Simulation summary

| Formula | Space group | Case | Theory | Remark | Result |
|---|---|---|---|---|---|
| monoclinic HfO2 | P21/c | C on O's site next to a vacancy of O, charge -2, on the O site with 4 Hf at 2.14 to 2.25 Å, atom: Hf with 5 O at 2.08 to 2.23 Å and 1 C at 2.12 Å, 2.1 Å from the defect | PBEsol ΔSCF on r²SCAN geometries | such values missed their lab check, which had only other elements; the frozen core may make Hf's shifts 10 to 20% too large | core-level Hf 4f binding-energy shift (relative to the perfect crystal) -1.75 eV |
| the aqueous conversion of [Sb(C5H7O2)(OH)2] (seesaw, singlet, ligand bound by 2 carbonyl O) to [Sb(C5H8O2)(OH)3] (seesaw, singlet, ligand bound by 1 carbonyl O, protonated at carbonyl O) | - | balanced by liquid water; ligand, in any protonation state: acetylacetonate | r²SCAN-D4/SMD//B3LYP-D4 with no outer waters | not checked against measurements | standard Gibbs energy change at 25 °C 11.6 kJ/mol |
| β-Si3N4 | P63/m | As on Si's site, charge +1, atom: Si with 4 N at 1.72 to 1.76 Å, 2.9 Å from the defect | PBEsol ΔSCF on r²SCAN geometries | such values missed their lab check; the frozen core may make Si's shifts 10 to 20% too large | core-level Si 2p binding-energy shift (relative to the perfect crystal) 0.61 eV |
| hydroxylated α-cristobalite SiO2(101) with 4.9 single silanols per nm² | - | reaction O-SiH2I* + H2O + H2O → O-SiH2(OH)* + HI + H2O (co-reactant's ligand exchange; following O-H* + SiH2I2 → O-SiH2I* + HI; the grafted Si is bonded to one O of the surface), 1.63 nm² cell | transition-state theory on r²SCAN+rVV10 | this method missed its lab check on barriers; a higher saddle may lie on the way; the products lie above the transition state | log10 of the rate constant of crossing the barrier in s⁻¹ (from an intermediate, 100 °C) 5.4; log10 of the rate constant of crossing the barrier in s⁻¹ (from an intermediate, 200 °C) 7.2; log10 of the rate constant of crossing the barrier in s⁻¹ (from an intermediate, 300 °C) 8.4; log10 of the rate constant of crossing the barrier in s⁻¹ (from an intermediate, 400 °C) 9.3 |